{"formula": "Mg2ScCr3O8", "sg": "C2", "xc": "a test of r²SCAN's magnetic order (no splitting calculated)", "HSE06-calculated average altermagnetic (AM) splitting of opposite-spin bands [eV]": 0.000}
{"formula": "CoK2Cl2F4", "sg": "C2/m, #12", "xc": "a test of r²SCAN+U's magnetic order (no splitting calculated)", "HSE06-calculated average altermagnetic (AM) splitting of opposite-spin bands [eV]": 0.000}
{"formula": "VCsF4", "sg": "P4/mmm, #123", "xc": "a test of r²SCAN+U's magnetic order (no splitting calculated)", "HSE06-calculated average altermagnetic (AM) splitting of opposite-spin bands [eV]": 0.000}
{"formula": "CuNi2Sb2O6(OH)4", "sg": "P21/c", "xc": "a study of an altermagnet's splitting in HSE06 (with r²SCAN's k-mesh correction)", "remark": "from a coarse k-mesh", "HSE06-calculated average altermagnetic (AM) splitting of opposite-spin bands [eV]": 0.035}